With r2SCAN+rVV10, we obtain for Fm-3m Ag(111) on P42/nmc Zn3P2(101), fit 3 (remark: this method failed a lab check: work of separation) a work of separation of 1.18 J/m².